We ran PBE on BN (boron nitride) (No. 187) (remark: doubtful: it includes the strain energy of another functional's geometry) and found that its total energy per atom referenced to the wurtzite (B4) structure is 2510 meV atom⁻¹.